First-principles data

DFT-PBE run on Ag1 Al2 Co1 (space group P4/mmm) (remark: not the ground state) finished: density of states within about 0.2 eV of the Fermi level = 0.490 states/eV per atom, mean Fermi velocity = 5.023 10⁵ m/s, spin polarisation near the Fermi level = -30.75 %, largest spin moment on one atom = 0.649 μB
DFT (r2SCAN) run on As3 Bi1 Ga4 (space group Pmm2), -0.75% biaxial strain in the (001) plane finished: density of states within about 0.2 eV of the Fermi level = 0.007 states/eV per atom, energy relative to the unstrained cell = 1.018 meV/atom, mean in-plane stress, positive in tension = -0.821 GPa
DFT-PBE run on Co1 Fe3 Pt4 (space group C2/m), +1% uniaxial strain along [001], other dimensions held finished: density of states within about 0.2 eV of the Fermi level = 0.643 states/eV per atom, spin polarisation near the Fermi level = -41.25 %, largest spin moment on one atom = 3.036 μB, energy relative to the unstrained cell = 1.397 meV/atom, uniaxial stress, positive in tension = 3.350 GPa
PBE+D3(BJ) run on ordered MnSe0.25Te0.75 (space group P4mm) (remark: not the ground state) finished: density of states within about 0.2 eV of the Fermi level = 0.728 states/eV per atom, spin polarisation near the Fermi level = 48.72 %, largest spin moment on one atom = 1.629 μB
DFT (r2SCAN) run on Te2 Zr1 (space group P-3m1) finished: density of states within about 0.2 eV of the Fermi level = 0.274 states/eV per atom, mean Fermi velocity = 5.136 10⁵ m/s
DFT-PBEsol run on TaWCo6 (space group P-6m2), -1.2% biaxial strain in the (11-20) plane finished: density of states within about 0.2 eV of the Fermi level = 0.914 states/eV per atom, energy relative to the unstrained cell = 6.667 meV/atom
DFT-PBE run on B2 La1 (space group P6/mmm), +1.5% biaxial strain in the (11-20) plane finished: density of states within about 0.2 eV of the Fermi level = 0.583 states/eV per atom, mean Fermi velocity = 5.200 10⁵ m/s, mean in-plane stress, positive in tension = 0.558 GPa
DFT-PBE run on C1 W1 (space group P63mc) finished: density of states within about 0.2 eV of the Fermi level = 0.422 states/eV per atom